First-principles data

Calculations on stannite-type Cu2ZnSiTe4 with DFT-HSE06 yield a theoretical E_g of 1.02 eV. When Cu2ZnSiTe4 (I-42m) is measured, the band gap is 1.47 eV (stannite, 300 K, direct).
Calculations on trigonal MgIn2Te2I2 [P3m1] with DFT-HSE06 yield a theoretical minimum direct energy gap of 2.24 eV.
Calculations on CoSBr [F-43m] with DFT-HSE06 yield a theoretical minimum direct energy gap of 2.31 eV.
With DFT-PBE, we obtain for orthorhombic CeB2C2 [Pbam] an E_f of -0.36 eV/atom.